With GGA-PBEsol, we obtain for a (0001) slab of C40 niobium disilicide (film thickness 10.9 Å) an electronic DOS in a window of about ±0.2 eV centered on the Fermi energy of 0.755 states/eV per atom.
Calculations on a (1 0 0) slab of YCu2Ge2 (space group I4/mmm) (film thickness 4.0 Å) with GGA-PBEsol yield an electronic DOS in a window of about ±0.2 eV centered on the Fermi energy of 0.307 states/eV per atom.
With GGA-PBEsol, we obtain for a (11-20) slab of MgPb2 (space group P-6m2) (film thickness 3.5 Å) (remark: doubtful) an electronic DOS in a window of about ±0.2 eV centered on the Fermi energy of 0.442 states/eV per atom.
With GGA-PBEsol, we obtain for a (1 1 1) slab of rubidium hexabromoantimonate(IV) (space group Fm-3m) (film thickness 18.4 Å) an electronic DOS in a window of about ±0.2 eV centered on the Fermi energy of 0.323 states/eV per atom.
With GGA-PBE, we obtain for a (0 1 0) slab of VW2Ge2Si4 (space group Fmmm) (film thickness 8.0 Å) an electronic DOS in a window of about ±0.2 eV centered on the Fermi energy of 0.674 states/eV per atom.
With LDA, we obtain for a (1 0 0) slab of LaNi2P2 (space group I4/mmm) (film thickness 8.0 Å) an electronic DOS in a window of about ±0.2 eV centered on the Fermi energy of 0.651 states/eV per atom.
Calculations on a (1 0 0) slab of NbW (space group Cmmm) (film thickness 9.6 Å) with PW91 yield an electronic DOS in a window of about ±0.2 eV centered on the Fermi energy of 1.232 states/eV per atom.
With rev-vdW-DF2, we obtain for HfZr2N3 (space group I4/mmm) an electronic DOS in a window of about ±0.2 eV centered on the Fermi energy of 0.313 states/eV per atom.
With PBEsol+SOC, we obtain for a (0 0 1) slab of B1 aluminum arsenide (film thickness 5.2 Å) an electronic DOS in a window of about ±0.2 eV centered on the Fermi energy of 0.468 states/eV per atom.
With GGA-PBE, we obtain for a (001) surface slab of Fe3Ni2 (~13 Å thick ({100} of the parent tetragonal lattice)) an electronic DOS in a window of about ±0.2 eV centered on the Fermi energy of 0.921 states/eV per atom, a DOS spin polarization near EF of -51.20 % and a largest local spin magnetic moment μ_spin of 2.604 μ_B.
With GGA-PBEsol, we obtain for PtSeTe (space group P3m1) an electronic DOS in a window of about ±0.2 eV centered on the Fermi energy of 0.339 states/eV per atom and an average band velocity magnitude at EF of 5.210 10⁵ m/s.
With r2SCAN+SOC, we obtain for the (001) surface of CoWP (space group Pnma) (10.1 Å film) an electronic DOS in a window of about ±0.2 eV centered on the Fermi energy of 0.577 states/eV per atom.
With LDA, we obtain for a (11-20) slab of Ge3C (space group P3m1) (film thickness 5.5 Å) (remark: doubtful) an electronic DOS in a window of about ±0.2 eV centered on the Fermi energy of 0.129 states/eV per atom.
Calculations on a (10-10) slab of divanadium carbide (space group P-3m1) (film thickness 7.5 Å) with GGA-PBE yield an electronic DOS in a window of about ±0.2 eV centered on the Fermi energy of 0.996 states/eV per atom.
Calculations on a (1 0 1) slab of Ce2BiO2 (space group I4/mmm) (film thickness 7.6 Å) with GGA-PBEsol (remark: doubtful) yield an electronic DOS in a window of about ±0.2 eV centered on the Fermi energy of 2.093 states/eV per atom and a DOS spin polarization near EF of 91.94 %.
Calculations on a (0001) surface slab of LiHg3 (≈7 Å thick, Hg → Zn substitution at the outermost Hg sites) with GGA-PBEsol (remark: doubtful) yield an electronic DOS in a window of about ±0.2 eV centered on the Fermi energy of 0.461 states/eV per atom.